DFT results

AgCu8Sc3 [P3m1] / r²SCAN / mean Bader basin volume (Sc) 11.2 Å³ / mean Bader basin volume (Cu) 14.9 Å³ / mean Bader basin volume (Ag) 18.9 Å³
CsTi2Br7 [P21/m] / r2SCAN+U+rVV10 / mean Bader basin volume (Cs) 38.4 Å³ / mean Bader basin volume (Ti) 10.4 Å³ / mean Bader basin volume (Br) 35.7 Å³
Ir2PdO6 [P321] / r²SCAN / mean Bader basin volume (Pd) 10.8 Å³ / mean Bader basin volume (Ir) 11.9 Å³ / mean Bader basin volume (O) 9.9 Å³
AlRhCa [Pnma] / r²SCAN / mean Bader basin volume (Ca) 13.4 Å³ / mean Bader basin volume (Rh) 33.0 Å³ / mean Bader basin volume (Al) 11.6 Å³
IrCoBa2 [R3m] / r2SCAN+rVV10 / mean Bader basin volume (Ba) 41.0 Å³ / mean Bader basin volume (Co) 17.6 Å³ / mean Bader basin volume (Ir) 29.2 Å³
Sc2MoRu5B2 [P4/mbm] / r²SCAN / mean Bader basin volume (Sc) 9.7 Å³ / mean Bader basin volume (Mo) 13.7 Å³ / mean Bader basin volume (Ru) 16.9 Å³ / mean Bader basin volume (B) 7.9 Å³
Ga2AuRh2 [P4/mbm] / r²SCAN / mean Bader basin volume (Rh) 16.4 Å³ / mean Bader basin volume (Au) 18.9 Å³ / mean Bader basin volume (Ga) 11.1 Å³
TaInSe2 [P-6m2] / r²SCAN / mean Bader basin volume (In) 26.9 Å³ / mean Bader basin volume (Ta) 14.4 Å³ / mean Bader basin volume (Se) 24.8 Å³
Zr3SbN [Cmcm] / r²SCAN / mean Bader basin volume (Zr) 16.1 Å³ / mean Bader basin volume (Sb) 29.8 Å³ / mean Bader basin volume (N) 13.1 Å³
Rh2Ni5Fe4 [P-1] / r²SCAN / mean Bader basin volume (Fe) 10.6 Å³ / mean Bader basin volume (Ni) 11.4 Å³ / mean Bader basin volume (Rh) 15.3 Å³
Y3Pt8In [R3m] / r²SCAN / mean Bader basin volume (Y) 14.5 Å³ / mean Bader basin volume (Pt) 20.0 Å³ / mean Bader basin volume (In) 18.6 Å³
AgY6Ge2S14 [P1] / r²SCAN / mean Bader basin volume (Ag) 16.0 Å³ / mean Bader basin volume (Y) 14.6 Å³ / mean Bader basin volume (Ge) 11.7 Å³ / mean Bader basin volume (S) 25.8 Å³